First-principles data

formula  space group  system  method  remark  result
Ir2TiAl4  R-3m  at the lattice parameters of Ir2CuAl4  DFT-PBEsol  -  density of states N(E) averaged over approximately EF ± 0.2 eV 0.326 states/eV per atom
La2Ir3Ge  R-3m  -  DFT (LDA)  -  density of states N(E) averaged over approximately EF ± 0.2 eV 0.598 states/eV per atom
V2MoSi  P42/mmc  -  LDA+SOC  -  density of states N(E) averaged over approximately EF ± 0.2 eV 0.721 states/eV per atom
Hf3SiC  Cmcm  -  DFT-r2SCAN  -  density of states N(E) averaged over approximately EF ± 0.2 eV 0.470 states/eV per atom
ordered In0.5Ga0.5Te  P4/mmm  -  MVS  -  density of states N(E) averaged over approximately EF ± 0.2 eV 0.395 states/eV per atom; ⟨vF⟩ 8.238 10⁵ m/s
Nb6SnBi  Pm-3  -  vdW-DF3-opt1  -  density of states N(E) averaged over approximately EF ± 0.2 eV 1.247 states/eV per atom
EuAg3Ga  I4mm  -  DFT-HSE06  doubtful: it relaxed to a cell whose proportions differ from the given one's by over 8%  density of states N(E) averaged over approximately EF ± 0.2 eV 0.382 states/eV per atom; spin polarisation in the vicinity of the Fermi level 8.01 %; maximum spin magnetic moment on a single atom 7.015 μB
Ti2W  P-3m1  -  DFT (LDA)  -  density of states N(E) averaged over approximately EF ± 0.2 eV 1.343 states/eV per atom; ⟨vF⟩ 2.828 10⁵ m/s